First-principles data

| crystal | symmetry | method | calculated direct gap E_g,dir with spin-orbit coupling included [eV] |
|---|---|---|---|
| BaSnH2Cl8 | P-1 | r²SCAN+rVV10 | 3.25 |
| K2CaSnSe4 (potassium calcium tin selenide) | I-42m, tetragonal | r²SCAN+rVV10 | 2.35 |
| AcIBrF | R3m, rhombohedral | r²SCAN+rVV10 | 3.71 |
| Sr2HIO6 | P1, triclinic | r2SCAN | 3.24 |
| Ba2HfTe2S2 | I4/mmm, tetragonal | r²SCAN+rVV10 | 0.23 |
| Hg2AsCl2 | C2/m, monoclinic | r²SCAN+rVV10 | 2.09 |
| CaSnSiS4 | P21/m | r²SCAN+rVV10 | 2.17 |
| Sn2GeI6 | P-31m, trigonal | r²SCAN+rVV10 | 1.84 |